DFT results

Formula	Space group	Case	Theory	Remark	Result
TiAl	C2/m	(010) surface, 13.2 Å film	r2SCAN meta-GGA	-	density of states within about 0.2 eV of the Fermi energy 0.647 states/eV per atom
Ge2MoSi2Ti	F222	-	r2SCAN meta-GGA	-	density of states within about 0.2 eV of the Fermi energy 0.425 states/eV per atom
N3Nb2Ta(010) surface	Amm2	film thickness 8.9 Å	rev-vdW-DF2	-	density of states within about 0.2 eV of the Fermi energy 0.535 states/eV per atom
D022 Ni3V(100) surface	-	film thickness 5.3 Å	DFT (PBE)	-	density of states within about 0.2 eV of the Fermi energy 1.475 states/eV per atom
tetragonal MoO2	-	-	DFT (PBE)	-	density of states within about 0.2 eV of the Fermi energy 0.414 states/eV per atom; DOS spin polarization near E_F 34.69 %; maximum local spin moment 1.568 μ_B
CuMgSn(110) surface	F-43m	film thickness 6.5 Å	DFT (PBEsol)	doubtful	density of states within about 0.2 eV of the Fermi energy 0.418 states/eV per atom
orthorhombic P2W	-	-	BLYP	-	density of states within about 0.2 eV of the Fermi energy 0.193 states/eV per atom
ordered MoSi0.5Ge0.5	-	(100)-oriented slab, thickness: approx. 10 Å	DFT (PBE)	-	density of states within about 0.2 eV of the Fermi energy 0.784 states/eV per atom
Cu2Te2Tl	I4/mmm	-	DFT-LDA	-	density of states within about 0.2 eV of the Fermi energy 0.319 states/eV per atom
ordered Ta0.5Nb0.5C	P-6m2	-	RPBE	-	density of states within about 0.2 eV of the Fermi energy 0.810 states/eV per atom; mean carrier speed at the Fermi energy 3.399 10⁵ m/s
MnMoN2(11-20) surface	P6_3/mmc	film thickness 4.2 Å	DFT (PBE)	-	density of states within about 0.2 eV of the Fermi energy 0.698 states/eV per atom; DOS spin polarization near E_F -14.71 %; maximum local spin moment 2.129 μ_B
β-MoTe2	-	2D sheet, 1 monolayer	rev-vdW-DF2	-	density of states within about 0.2 eV of the Fermi energy 0.257 states/eV per atom
ordered In0.5Al0.5As	P-3m1	-	DFT-LDA	-	density of states within about 0.2 eV of the Fermi energy 0.396 states/eV per atom; mean carrier speed at the Fermi energy 6.586 10⁵ m/s
CoNiSi4(101) surface	P4/mmm	film thickness 6.2 Å	DFT (PBEsol)	doubtful	density of states within about 0.2 eV of the Fermi energy 0.234 states/eV per atom
CCaO(100) surface	I4mm	film thickness 3.6 Å	DFT (PBE)	-	density of states within about 0.2 eV of the Fermi energy 0.312 states/eV per atom
CsCl-type AlCo	-	-	DFT-LDA	-	density of states within about 0.2 eV of the Fermi energy 0.384 states/eV per atom
PtTe2	-	(10-10)-oriented slab, thickness of about 14 Å, with substitution of the outermost Te by Se	optB88-vdW	-	density of states within about 0.2 eV of the Fermi energy 0.407 states/eV per atom
L12 FePd3(111) surface	-	film thickness 6.7 Å	DFT (PBE)	-	density of states within about 0.2 eV of the Fermi energy 0.974 states/eV per atom; DOS spin polarization near E_F -51.54 %; maximum local spin moment 3.325 μ_B
As2Ru2Sr(100) surface	I4/mmm	film thickness 6.2 Å	DFT (PBE)	-	density of states within about 0.2 eV of the Fermi energy 0.586 states/eV per atom
cubic NZr(001) surface	-	film thickness 11.4 Å	rVV10	-	density of states within about 0.2 eV of the Fermi energy 0.360 states/eV per atom
Ga6TaY	I4mm	-	r2SCAN meta-GGA	-	density of states within about 0.2 eV of the Fermi energy 0.296 states/eV per atom
CrTiZrN3	Imm2	(010) surface, 4.4 Å film	DFT (PBE)	-	density of states within about 0.2 eV of the Fermi energy 0.442 states/eV per atom; DOS spin polarization near E_F -4.29 %; maximum local spin moment 2.331 μ_B
NiRu(110) surface	P4/mmm	film thickness 7.3 Å	DFT (PBEsol)	-	density of states within about 0.2 eV of the Fermi energy 1.702 states/eV per atom
NbTiN2	P-3m1	-	AM05	-	density of states within about 0.2 eV of the Fermi energy 0.681 states/eV per atom; mean carrier speed at the Fermi energy 3.058 10⁵ m/s